Calculated properties

Zn0.867Sn0.133S [F-43m], random alloy
functional: r²SCAN
remark: The cell didn't keep the structure that is given, since its atoms moved up to 1.1 Å from their sites, so its values are those of a distorted form
mean lengths of the given structures bonds (Zn–S): 2.35 Å
mean lengths of the given structures bonds (Sn–S): 2.74 Å